First-principles data

According to PBEsol on r2SCAN geometries, Au on Zr's site in amorphous ZrB2 (mean over sites) (remark: not checked against measurements; a learned potential made the glass; some hops differ from the host atom's; sites were chosen for an easy hop of the host's atom) has a binding energy to a neighbouring Zr vacancy (positive if they attract) of 0.47 eV.
At the RPBE on r2SCAN geometries level, Sn substituted at the Zr position in non-crystalline Zr41Si11N48 (mean over sites) (remark: not checked against measurements; a learned potential made the glass; some hops differ from the host atom's; sites were chosen for an easy hop of the host's atom) shows a binding energy to a neighbouring Zr vacancy (positive if they attract) of 0.20 eV.
At the PBEsol on r2SCAN geometries level, La substituted at the Zr position in non-crystalline Zr41Si11N48 (mean over sites) (remark: not checked against measurements; a learned potential made the glass; some hops differ from the host atom's; sites were chosen for an easy hop of the host's atom) shows a binding energy to a neighbouring Zr vacancy (positive if they attract) of 0.22 eV and an activation energy of the vacancy hop relative to Zr's own (barrier difference less binding) of -1.49 eV.